formula & symmetry & system & method & remark & result \\
\hline
reaction of SiF$_{3}$(OGa(OH)$_{2}$(H$_{2}$O)) with H$_{3}$PO$_{4}$ in water to give SiF$_{3}$(OP(O)(OH)$_{2}$) and Ga(OH)$_{3}$(H$_{2}$O) & - & pure water as a continuum only, non-dissociated solutes at 1 mol/L & ωB97M-V/SMD//B3LYP-D4 & checked against only a few measurements & change in Gibbs energy on reaction at 25 °C 45.4 kJ mol⁻¹; electronic energy change of the reaction 52.2 kJ mol⁻¹ \\
BN & F-43m & nitrogen recoil atom, 56.3 eV PKA bonded to 4 B, 184-atom supercell, 0 K, recoil along [0.32 -0.48 1], 26° from the direction to a bonded neighbor, impact parameter 0.6 Å relative to the N atom 4.4 Å ahead, single trajectory & RPBE on r²SCAN geometries & not checked against measurements & trajectory maximum of E$_{pot}$ − E$_{pot}$(perfect crystal) 45.07 eV \\
monoclinic HfO2 & P21/c & As on O's site, threefold O site, charge +1, As relaxed off the site, like an interstitial beside a vacancy & PBEsol & - & As–Hf distance for the 3rd nearest Hf atom among the neighbors of As and of its initial site 3.16 Å; k$_{stretch}$(As–Hf) for the 3rd closest Hf to As among those adjacent to it or to its initial site 0.9 eV/Å² \\
4H-SiC & P63mc & Cd on C's site, 4H polytype, hexagonal (h) C site, neutral, 2 unpaired electrons, 1e20 defects/cm³, averaged over directions & r²SCAN + T-matrix and Boltzmann transport & this method missed its lab check; leaves out scattering by the defect's spin or reorientation & lattice thermal conductivity κ$_{L}$ at 300 K for a boundary mean free path of 20 nm 22.3 W/(m K); lattice thermal conductivity κ$_{L}$ at 300 K for a boundary mean free path of 100 nm 42.7 W/(m K); lattice thermal conductivity κ$_{L}$ at 300 K for a boundary mean free path of 1000 nm 64.4 W/(m K) \\
MoBr surface species on tetragonal MoSi$_{2}$(110) with Mo and Si in the outermost layer & - & - & r²SCAN+rVV10//rev-vdW-DF2 & the same calculation in rev-vdW-DF2 missed its lab check & formation energy with Mo(s), HBr(g) and H$_{2}$(g) as reference states -0.37 eV \\
Si–O scission in Si(OH)$_{3}$-OH by HF(aq) & - & associative pathway, 6 additional explicit waters, etchant concentration 1 mol/L & ωB97M-V/SMD//B3LYP-D4 & this method missed its lab check; in ωB97M-V/SMD it lies below a neighboring minimum, so is no barrier from that side & relative Gibbs energy of TS2 (hydrogen transfer, 25 °C, separated reactants as zero) 29.2 kJ mol⁻¹ \\
clean (110) surface of AlAs & - & reaction As(CH3)3(g) → As(CH3)2* + CH3* (dissociative adsorption; As(CH3)2 goes to the As atom and CH3 to the Al atom) at two bonded surface atoms (bare Al and bare As), simulation cell of area 1.36 nm² & transition-state theory on r²SCAN+rVV10 & this method missed its lab check on barriers & log10 of the reaction rate per free site (s⁻¹) from the gas phase at 1 Torr and 400 °C -3.9; log10 of the reaction rate per free site (s⁻¹) from the gas phase at 1 Torr and 550 °C -2.9; log10 of the reaction rate per free site (s⁻¹) from the gas phase at 1 Torr and 700 °C -2.2; common logarithm of the rate coefficient in s⁻¹ for reaction from the adsorbed state at T = 400 °C -1.4; common logarithm of the rate coefficient in s⁻¹ for reaction from the adsorbed state at T = 550 °C 1.3; common logarithm of the rate coefficient in s⁻¹ for reaction from the adsorbed state at T = 700 °C 3.1 \\
polar orthorhombic (Pca21) Hf0.5Zr0.5O2 with Mg on 6.25% of the cation sites and compensating vacancies on 3.12% of the O sites & - & clamped to the polar phase's (111) plane at 0% biaxial strain, in its own lowest orientation, one quasi-random Hf15Zr15Mg2O62 cell & HSE06 on r²SCAN+rVV10 geometries & not checked against measurements & top of the occupied states relative to that of the polar orthorhombic Pca2_1 film, anion-aligned 0.00 eV; ΔE$_{C}$ relative to the polar Pca21 film (aligned at the anions) 0.00 eV \\
4H-SiC(0001) with an overlayer of Al$_{2}$O$_{3}$ & - & O atom (bonded to 1 Si at 1.70 Å and 2 Al at 1.90 to 1.96 Å; 2.7 Å from the defect's centre; 0.8 Å into the amorphous Al2O3 from the interface at the Si face (0001) of 4H-SiC) at interstitial H (charge -1; 2.8 Å into the amorphous Al2O3 from the interface at the Si face (0001) of 4H-SiC) in a stack & HSE06 ΔSCF & atoms' shifts narrowly missed their lab check; one small model of the interface; includes a wider rearrangement of the stack; atoms move off their sites & O 1s BE shift (reference: mean peak position inside the amorphous Al$_{2}$O$_{3}$, defect absent) -0.63 eV \\
cassiterite (SnO$_{2}$) & - & indium-on-tin substitution neighboring an aluminum-on-tin substitution, ground-state configuration in each charge state & DD-r²SCAN & the supercell may bias an open shell's anisotropy; not checked against measurements & minimum principal component of the elastic dipole tensor, charge state -1, Fermi level at the valence band maximum (positive for expansion) -6.3 eV; middle eigenvalue of the elastic dipole tensor, charge state -1, E$_{F}$ at the valence band maximum (positive for lattice expansion) -5.7 eV; largest principal value of the elastic dipole tensor in charge state -1 with the Fermi level at the VBM (positive for lattice expansion) 0.9 eV \\
C_S in free-standing monolayer 2H-MoS$_{2}$ under 2% biaxial compressive strain & - & - & dielectric-dependent range-separated hybrid r²SCAN & - & preferred charge state when the Fermi level lies at the middle of the band gap 0.00 e; most positive stable charge state 0.00 e; most negative stable charge state -1 e \\
diamond cubic Si & - & substitutional gallium impurity neighboring a substitutional gold impurity, charge +1, spin 1/2, about Cs symmetry, nucleus: Ga with 3 Si at 2.39 to 2.40 Å and 1 Au at 2.64 Å, part of the defect, 4.08 Å from the atom with the most spin & PBEsol on HSE06 geometries & - & Voronoi spin population of the atom 0.017 electrons \\
C & Fd-3m & hydrogen at an interstitial site neighboring a substitutional aluminum impurity, net magnetization 0 μB (q = 0), 1 μB (q = -1) & r2SCAN & the pair isn't bound at some charges; one vibration describes it poorly; from an extrapolated curve; such barriers missed their lab check, and real ones can be far lower & Marcus electron-capture barrier, q = 0 0.24 eV \\
SiO$_{2}$(101) (α-cristobalite, 4.9 single silanols/nm²) & - & band of the Si-O stretch of OH bonded to Hf and Si (one mode per cell) at the reacting site after the step O-H* + HfCp(NMe2)3 → O-Hf(NMe2)3* + CpH, simulation cell of 1.6 nm² & PBEsol & the product may have lower forms & average interatomic distance in the bonds that stretch 1.662 Å \\
pristine Al(100) after an uptake of 12.6 F atoms nm⁻² & - & recoil ejection of Al from the surface, kick along the outward normal to the Al atom, which has 6 Al-F and 2 Al-Al bonds to the surface and lies 1.16 Å below the highest atom, 1.27 nm² cell at 0 K & r²SCAN molecular dynamics & this method missed its lab check on differences between elements' cohesive energies; it probably has to squeeze past another atom & threshold recoil energy 12.8 eV; threshold recoil energy divided by the unrelaxed removal energy 1.00 \\
vacancy on the Si site near the SiO$_{2}$-on-4H-SiC(11-20) interface & - & on the 4H-SiC side, 5.3 Å from interface 1, site with 4 C nearest neighbors & HSE06 & one site in one model; a metastable level; the defect moves or rebonds away from this site; this method missed its lab check & E$_{t}$ − E$_{v}$ (0/-1), a-SiO$_{2}$ 4.36 eV; separation between the amorphous SiO$_{2}$ conduction-band edge and the 0/-1 trap level, E$_{C}$ − E$_{t}$ 3.11 eV \\
NiSi$_{2}$ & Fm-3m & added Sb atom, in a Si site, the original Si pushed off it & r2SCAN & - & q$_{Bader}$(Sb) 0.31 e; Sb site moment, m(Sb) 0 Bohr magnetons; relaxation volume 32.6 Å3; closest Sb-Ni contact 2.49 Å; closest Sb-Si contact 2.80 Å \\
amorphous In-Ga-O with In:Ga = 1:2 & - & O atom (bonded to 2 In and 1 Ga at 1.83 to 2.10 Å), defect-free quenched configuration #8 & r2SCAN & such values missed their lab check; a learned potential made the glass & oxygen-17 quadrupolar coupling C_Q 5.90 MHz; electric field gradient asymmetry parameter 0.38 \\
reaction Si2Cl6* → 2 SiCl3* on Si-terminated PtSi(011) (axes b < a < c) precovered with 5.7 Cl per nm² & - & A = 1.58 nm² & rev-vdW-DF2 & this method missed its lab check on clean surfaces' barriers; the layer rearranges into a higher form than its reference, and a lower one may exist; a lower path, on which other bonds change too, may exist; the clean surface's value is doubtful; it binds differently on the clean surface & coverage-induced shift of the transition-state energy from its clean-surface value, both relative to the gas phase 3.41 eV \\
zircon-type HfSiO$_{4}$ & - & nickel-on-hafnium substitution, charge -2, spin 1, about C2v symmetry, nucleus: Si with 4 O at 1.61 to 1.63 Å, 2.71 Å from the atom with the most spin & r²SCAN on HSE06 geometries & - & Voronoi spin population of the atom 0.001 electrons \\
zinc-blende GaP & F-43m & hydrogen at an interstitial site neighboring a zinc-on-gallium substitution, q = -1, S = 1/2, approximate Cs symmetry & PBEsol on HSE06 geometries & this charge is never the stable one & spin population summed over all Ga atoms 0.41 electrons; spin population summed over all H atoms 0.18 electrons; spin population summed over all P atoms 0.38 electrons; spin population summed over all Zn atoms 0.03 electrons \\
clean (111) surface of nickel & - & adsorbed product of the step NH3 → NH2* + H* (NH3 dissociates at a bond to H), areal coverage of 1.20 per square nanometer & r²SCAN on r²SCAN+rVV10 geometries & the product may have lower forms & Φ (with adsorbate) 4.47 eV \\
wurtzite AlN & - & titanium-on-aluminum substitution neighboring a hafnium-on-aluminum substitution, charge +1, spin 1/2, about Cs symmetry, nucleus: Al with 4 N at 1.86 to 1.89 Å, 3.24 Å from the atom with the most spin, mean of 2 alike & DD-PBE0 on HSE06 geometries & the isotropic part lacks core polarization & isotropic hyperfine parameter a for ²⁷Al 4.44 MHz; ²⁷Al anisotropic hyperfine constant b (A∥ = a + 2b) 0.73 MHz \\
periclase (MgO) & - & hydrogen at an interstitial site neighboring a sodium-on-magnesium substitution, charge 0, Cs symmetry, local vibrational mode: the 3rd highest of 3, a bend or wag of H across its bond to O & r2SCAN & - & kinetic energy distribution (KED) fraction for the H atom in the defect 0.84; higher of the kinetic energy distribution (KED) fractions for the 2 magnesium atoms 2.00 Å from the defect's hydrogen 0.05; lower of the kinetic energy distribution (KED) fractions for the 2 magnesium atoms 2.00 Å from the defect's hydrogen 0.05; displacement angle θ relative to ⟨110⟩ (defect H) 0 deg \\
α-Al$_{2}$O$_{3}$ & R-3c & lanthanum-on-aluminum substitution neighboring a carbon-on-aluminum substitution, charge +2, spin 1/2, about C1 symmetry, nucleus: Al with 6 O at 1.80 to 1.98 Å, 1.85 Å from the atom with the most spin & DD-PBE0 on HSE06 geometries & the isotropic part lacks core polarization & isotropic hyperfine parameter a for ²⁷Al -29.6 MHz; ²⁷Al anisotropic hyperfine constant b (A∥ = a + 2b) -0.51 MHz \\
Ga diffusion along the coincident-site Ru(0001)/TiN(111) heterointerface (Ti-terminated TiN) & - & 16:13 surface unit cells, twist angle 13.9°, in-plane strain in TiN of 0.3% and 0.3% & RPBE & the same calculation in r2SCAN missed its lab check; an idealized interface & segregation energy relative to the most stable site in bulk Ru (negative = favourable) -0.49 eV \\
Ni$_{2}$Si & Pnma & cobalt diffusion via vacancies, substitutional on the Ni site, paired with a Ni vacancy, b < a < c setting & optB86b-vdW on r²SCAN geometries & not checked against measurements; activation energies built on it missed their lab check & migration barrier E$_{m}$ (∥ [010]) 1.29 eV; upper bound on E$_{m}$ for in-plane migration in (100) 1.69 eV; upper bound on the migration barrier for three-dimensional diffusion 1.84 eV; energy of the highest solute–vacancy exchange transition state above the lowest-energy solute–vacancy pair 1.29 eV \\
F on O's site in amorphous In-Ga-Zn oxide (In:Ga:Zn = 2:3:1) & - & - & DD-PBE0 & a learned potential made the glass; not checked against measurements; a lower hop is often missed; one hop doesn't show how mobile it is & standard deviation across sites of the lowest single-hop activation energy of F, charge +1 0.60 eV \\
alpha-quartz GeO$_{2}$ & P3$_{1}$21 & hafnium-on-germanium substitution neighboring a hafnium-on-germanium substitution, charge +1, spin 1/2, about C1 symmetry, nucleus: Ge with 4 O at 1.73 to 1.74 Å, 3.36 Å from the atom with the most spin & PBEsol on HSE06 geometries & a lower, rearranged state exists; the isotropic part lacks core polarization & ⁷³Ge Fermi contact hyperfine interaction 1.08 MHz; ⁷³Ge dipolar hyperfine constant T (A∥ = a$_{iso}$ + 2T) -0.06 MHz \\
galena (PbS) & Fm-3m & interstitial Cl & DD-RSH-CAM & a lower state may be missing; the guest may have taken a host atom's site; spin-orbit coupling matters here, and is left out; this method missed its lab check & transition level ε(+/-) measured from the VBM 0.41 eV; transition level ε(+/-) measured down from the CBM 0.18 eV \\
interstitial H near the interface of Al2O3 on In0.5Ga0.5As(110) & - & 8.0 Å into the In0.5Ga0.5As from interface 2, the lower (110) face of In0.5Ga0.5As against Al2O3, bonded to 1 As at charge +1, bonded to 1 Ga at charge -1 & HSE06 & one site in one model; one charge is only metastable; this method missed its lab check & E$_{t}$ − E$_{v}$ (+1/0), In$_{0.5}$Ga$_{0.5}$As 1.08 eV; energy from the +1/0 defect transition level up to the In$_{0.5}$Ga$_{0.5}$As CBM -0.56 eV; E$_{t}$ − E$_{v}$ (+1/0), a-Al$_{2}$O$_{3}$ 4.44 eV; separation between the amorphous Al$_{2}$O$_{3}$ conduction-band edge and the +1/0 trap level, E$_{C}$ − E$_{t}$ 1.00 eV; E$_{t}$ − E$_{v}$ (+1/-1), In$_{0.5}$Ga$_{0.5}$As 0.71 eV; energy from the +1/-1 defect transition level up to the In$_{0.5}$Ga$_{0.5}$As CBM -0.19 eV \\
Si_Hf with added H near the a-HfO$_{2}$/a-InGaZnO$_{4}$ interface & - & in the amorphous HfO$_{2}$, 2.6 Å away from interface 1 & r2SCAN & one site in one model; its depth differs with its charge; not checked against measurements & E$_{b}$(H) at constant q = +1 (vs. free H atom, E$_{b}$ > 0 means bound) 5.08 eV; binding energy of H relative to a free H atom (positive if bound), Fermi level at the CBM of amorphous InGaZnO$_{4}$ 3.98 eV \\